First-principles data

Formula; Symmetry; Case; Theory; Remark; Result
Ga2Al2GeO8; #8; -; HSE06@PBE; -; calculated smallest direct gap 4.878 eV
sulvanite Cu3NbSe4; -; -; GGA-PBE; without LO-TO splitting; top optical phonon 305 cm⁻¹
Bi2Te3; -; isolated sheet, +3% uniaxial strain along the shortest lattice vector, other dimensions fixed; RPBE+D3; -; ionization potential 5.3 eV
TiW2Ta2; #8; -2.4% [001] uniaxial strain; GGA-PBE; -; calculated band gap 0.0 eV
PtAg3; #221; (001) in-plane biaxial strain of +1.5%; EAM (force field); -; lowest optical phonon at the zone centre (negative if imaginary) 93.41 cm⁻¹
BiIr2NbS8; #31; -; PET-MAD-S 1.6+D3(BJ) (machine-learned potential); without LO-TO splitting; top optical phonon 395 cm⁻¹
GaAl3As4; P-3m1; -3.6% biaxial strain in the (11-20) plane; RPBE; -; density of states within about 0.2 eV of the Fermi level 0.277 states/eV per atom
CoRhAl2; #44; -; MACE-MPA-0 (machine-learned potential); -; volume 13 Å³ per atom
NbMo3S7Se; #156; (0001) in-plane biaxial strain of -0.5%; PBE+D3(BJ); doubtful; density of states within about 0.4 eV of the Fermi level 0.189 states/eV per atom
Ruddlesden-Popper Sr2SnO4; #139; -; GGA-PBEsol; -; volume 15 Å³ per atom
In10P8SbAs; #6; -; PBE+D3; doubtful: it includes the strain energy of another functional's geometry; energy of formation -0.2 eV per atom
Mn3Fe9Co4; Pmmm; -0.75% uniaxial strain along [001]; GGA-PBE; -; "density of states within about 0.4 eV of the Fermi level 0.981 states/eV per atom; spin polarisation near the Fermi level 15.01 %; largest spin moment on one atom 2.440 μB; energy relative to the unstrained cell 0.313 meV/atom; uniaxial stress, positive in tension -1.227 GPa"
WV2O6; #136; -; r²SCAN; -; net moment 0.4 μB per atom
Sn2GeSi5; #6; (100) in-plane biaxial strain of +1.5%; DFT-LDA; -; "energy relative to the unstrained cell 5.047 meV/atom; mean in-plane stress, positive in tension 2.265 GPa"
Zn4Te2SSe; P1; -; GGA-PBEsol; -; volume 24 Å³ per atom
HfZrGe2O8; #3; (100) in-plane biaxial strain of +0.5%; r²SCAN; -; calculated smallest direct gap 4.298 eV